Calculated properties

With HSE, we obtain for Cd3SnS4 (P4/mmm, no. 123) a near-Fermi-level density of states (DOS, window half-width ≈ 0.4 eV) of 0.059 states/eV per atom.

Calculations on a neutral vacant niobium site (Va_Nb) (site 5 of 5) in Nb14MoIn (P4/mmm, no. 123) (32-atom host supercell) with GGA-PBEsol yield a near-Fermi-level density of states (DOS, window half-width ≈ 0.4 eV) of 1.060 states/eV per atom.

Calculations on a neutral vacant nickel site (Va_Ni) (site 1 of 2) in MnNi6Zn (P-6m2, no. 187) (24-atom host supercell) with r²SCAN yield a near-Fermi-level density of states (DOS, window half-width ≈ 0.4 eV) of 0.785 states/eV per atom, a spin polarization near the Fermi level of -48.49 %, a total magnetic moment per cell of 20.59 Bohr magnetons and a maximum atom-resolved spin moment of 3.722 Bohr magnetons.

With HISS, we obtain for a neutral nickel antisite on the platinum site (Ni_Pt) in Hf3Pt2NiAl3 (P31m, no. 157) (27-atom host supercell) a near-Fermi-level density of states (DOS, window half-width ≈ 0.4 eV) of 0.218 states/eV per atom.